| formula | symmetry | theory | remark | energy of formation [eV/atom] |
|---|---|---|---|---|
| cubic sodium lithium oxide (Na3LiO2) | Pn-3m, #224 | r2SCAN+rVV10 | doubtful: it includes the strain energy of another functional's geometry | -1.49 |
| Ba3ZnP2O | P4/mmm | PBEsol | doubtful: it includes the strain energy of another functional's geometry | -1.21 |
| hexagonal terbium nickel aluminum sulfide (Tb3NiAlS7) | P63, #173 | PBE | - | -1.86 |
| TaIrCoAl | P4mm | PBEsol | - | -0.60 |
| orthorhombic barium strontium hafnium oxide (BaSrHf2O6) | Amm2, #38 | r2SCAN | - | -3.50 |
| MnCoPd3Fe3 | Pmm2 | SevenNet-l3i5 (machine-learned potential) | - | -0.06 |
| cubic lead ruthenium oxide (PbRuO3) | Pm-3m, #221 | PBEsol | - | -0.97 |
| hexagonal Mg2MoP2F | P-6m2, #187 | r2SCAN | doubtful: it includes the strain energy of another functional's geometry | -1.10 |